Computed values

| crystal | space group | case | functional | formation energy [eV] |
|---|---|---|---|---|
| N8Si3Zr3 | R3 | neutral V_Si defect, vs. pure elements, 28 atoms/cell | r2SCAN | 6.92 |
| Al5P3Sb2 | I-4m2 | neutral P vacancy (site 1 of 2), 30-atom cell, from the pure elements | PBEsol | 3.85 |